Calculated properties

DFT (r2SCAN) run on chalcopyrite BeSnAs2 finished: α_V/3 at 1000 K = 7.9 ppm/°C, α_V/3 at 1300 K = 8.0 ppm/°C